{"formula": "a-InGaZnO (In:Ga:Zn = 2:1:3)", "case": "O atom (bonded to 3 In and 1 Zn; 2.91 Å from the defect) at an O vacancy holding one H (charge +1; as H on metal; the missing O was bonded to 2 In and 2 Zn; nearest metals Zn at 1.8 Å, In at 2.0 Å, In at 2.5 Å, Zn at 2.7 Å and In at 3.5 Å)", "xc": "DFT-r2SCAN", "remark": "such values missed their lab check; a learned potential made the glass; the sign means little, as η is near 1", "C_Q(¹⁷O) [MHz]": -2.73, "EFG asymmetry parameter η": 0.90}
{"formula": "a-InGaZnO (In:Ga:Zn = 3:2:1)", "case": "O atom (bonded to 2 In and 1 Ga; 2.88 Å from the defect) at an O vacancy holding one H (charge -1; as H on metal; the missing O was bonded to 1 In, 1 Ga and 1 Zn; nearest metals Zn at 1.9 Å, Ga at 1.9 Å, In at 2.2 Å, Ga at 3.2 Å and In at 3.7 Å)", "xc": "DFT-r2SCAN", "remark": "such values missed their lab check; a learned potential made the glass; metals trap two of the electrons, and in HSE06 such forms are almost never as stable as charge +1", "C_Q(¹⁷O) [MHz]": 5.54, "EFG asymmetry parameter η": 0.51}
{"formula": "amorphous indium-gallium oxide (2:1 In:Ga)", "case": "O atom (bonded to 2 In and 2 Ga at 1.85 to 2.64 Å), pristine, quenched model 7", "xc": "DFT-r2SCAN", "remark": "such values missed their lab check; a learned potential made the glass", "C_Q(¹⁷O) [MHz]": 3.58, "EFG asymmetry parameter η": 0.88}
{"formula": "amorphous indium-zinc oxide (2:1 In:Zn)", "case": "O atom (bonded to 4 In; 3.42 Å from the defect) at interstitial H (charge -1; as a hydroxyl; nearest metals In at 2.4 Å, In at 2.7 Å, In at 2.7 Å, In at 2.8 Å and Zn at 2.8 Å)", "xc": "LAK on r2SCAN geometries", "remark": "such values missed their lab check; a learned potential made the glass; the structure isn't a minimum in HSE06; it may ionize in a larger cell; metals trap two of the electrons, and in HSE06 such forms are almost never as stable as charge +1", "C_Q(¹⁷O) [MHz]": 2.93}